DFT results

crystal; case; method; remark; result
phosphosilicate glass with one P to eight Si (modelled as Si32P4O74); reaction Si-O + HF → Si-F + H-O of one molecule with one Si-O bond, at one 1.63 Å bond picked for a low product, with the attacked Si bonded to 4 O, and the leaving O to 2 Si at an angle of 156° to the bond; PBE0-D3(BJ) on r2SCAN+rVV10 geometries; the glass is a bond-switching model; "calculated band gap E_g at Γ of the pristine host (no molecule present) 7.85 eV; calculated Γ-point band gap of the supercell in the pre-reaction complex 7.79 eV; calculated HOMO–LUMO gap of the transition-state cell at Γ 7.83 eV; calculated supercell band gap at Γ in the product state 7.84 eV"
borophosphosilicate glass with three B and two P to 14 Si (modelled as Si28B6P4O75); reaction B-O + H2 → B-H + H-O of one molecule with one B-O bond, at one 1.35 Å bond picked for a low transition state, with the attacked B bonded to 3 O, and the leaving O to 1 B and 1 Si at an angle of 134° to the bond; PBE0-D3(BJ) on r2SCAN+rVV10 geometries; "the glass is a bond-switching model; the highest of 2 saddles; the attacked bond doesn't fully break"; calculated HOMO–LUMO gap of the transition-state cell at Γ 7.57 eV
Si₃₂C₁₆O₄₈H₃₂ model of organosilicate glass (SiCOH) in which one bridge in four is CH₂; reaction Si-C + H2O → Si-OH + H-C of one molecule with one Si-C bond, at one 1.86 Å bond picked as typical, with the attacked Si bonded to 3 O and 1 C, and the leaving C to 2 H and 2 Si at angles of 106°, 109° and 117° to the bond; PBE0-D3(BJ) on r2SCAN+rVV10 geometries; the glass is a bond-switching model; "calculated band gap E_g at Γ of the pristine host (no molecule present) 7.17 eV; calculated Γ-point band gap of the supercell in the pre-reaction complex 7.20 eV; calculated HOMO–LUMO gap of the transition-state cell at Γ 7.12 eV; calculated supercell band gap at Γ in the product state 7.14 eV"
amorphous SiOCN with 11 at.% H (Si₄₀O₄₀N₁₈C₁₀H₁₄ model); reaction Si-N + HF → Si-F + H-N of one molecule with one Si-N bond, at one 1.75 Å bond picked for a low product, with the attacked Si bonded to 2 O and 2 N, and the leaving N to 3 Si at angles of 125° and 126° to the bond; PBE0-D3(BJ) on r2SCAN+rVV10 geometries; the glass is a bond-switching model; "calculated band gap E_g at Γ of the pristine host (no molecule present) 6.04 eV; calculated Γ-point band gap of the supercell in the pre-reaction complex 6.04 eV; calculated HOMO–LUMO gap of the transition-state cell at Γ 6.09 eV; calculated supercell band gap at Γ in the product state 5.95 eV"